{"formula": "Sn5Ge2Si9", "sg": "P1", "xc": "HSE06 hybrid DFT", "computed widest gap near the Fermi level [eV]": 0.235, "computed gap between filled and empty levels [eV]": 0.235}
{"formula": "rhombohedral Cd₂Zn₃Te₅", "sg": "R3m, No. 160", "case": "selenium at the tellurium position (Se_Te) (site 4 of 5), 1 in 20", "xc": "DD-r²SCANH", "computed widest gap near the Fermi level [eV]": 1.843, "computed gap between filled and empty levels [eV]": 1.843, "experiment": "Cd0.4Zn0.6Te (alloy, zinc blende, F-43m): optical gap 1.7 eV (film, direct; thermally evaporated, annealed at 400 C in Ar, UV-VIS-NIR spectroscopy)"}
{"formula": "rhombohedral RbK₂Cu₃As₂", "sg": "R3̄m, No. 166", "xc": "HSE06 hybrid DFT", "computed widest gap near the Fermi level [eV]": 2.042, "computed gap between filled and empty levels [eV]": 2.042}
{"formula": "monoclinic Al₂TaNbO₈", "sg": "Cm, No. 8", "case": "neutral aluminum-site vacancy (V_Al) (site 1 of 2), 36-atom cell", "xc": "DFT (PBEsol)", "computed widest gap near the Fermi level [eV]": 3.348, "computed gap between filled and empty levels [eV]": 0.027}
{"formula": "tetragonal Rb₃AuI₂", "sg": "I4/mmm, No. 139", "case": "neutral rubidium-site vacancy (V_Rb) (next to 1 Au and 5 I), 30-atom cell", "xc": "DFT (PBEsol)", "computed widest gap near the Fermi level [eV]": 2.989, "computed gap between filled and empty levels [eV]": 0.000}
{"formula": "LiCuAl2Se4", "sg": "I-42m", "case": "Ge substituting for Al, 1 in 8", "xc": "DD-r²SCANH", "remark": "doubtful", "computed widest gap near the Fermi level [eV]": 0.459, "net spin moment of the cell [μB]": 0.500, "largest spin moment on one atom [μB]": 0.088}
{"formula": "monoclinic Ca₅CoO₆", "sg": "C2/m, No. 12", "case": "neutral calcium self-interstitial (Caᵢ), 36-atom cell", "xc": "GW (G0W0 from r²SCAN)", "remark": "doubtful", "computed widest gap near the Fermi level [eV]": 2.199}
{"formula": "tetragonal Fr₃LuF₆", "sg": "I4/m, No. 87", "case": "neutral francium-site vacancy (V_Fr) (8-fold site), 30-atom cell", "xc": "r²SCANh", "computed widest gap near the Fermi level [eV]": 6.745, "computed gap between filled and empty levels [eV]": 0.000, "net spin moment of the cell [μB]": 1, "largest spin moment on one atom [μB]": 0.139}